Simulation summary

formula & system & method & remark & dissociation energy for release of a free S atom, defect charge q = +2 in both initial and final states [eV] & S binding energy with E_F at the valence band edge of a-InGaZnO4 (free-atom reference, positive = bound) [eV] & binding energy E_b referenced to an isolated S atom, positive for a bound state, for the Fermi level at the middle of the amorphous InGaZnO4 band gap [eV] \\
\hline
near-interfacial V_O defect with one S atom added, a-Al2O3 on a-InGaZnO4 & at a depth of 6.4 Å in amorphous InGaZnO4 from interface 1 & HSE & one site in one model; the defect moves or rebonds away from this site; a lower structure may be missing; its depth differs with its charge; not checked against measurements & 1.56 & 2.22 & 1.56 \\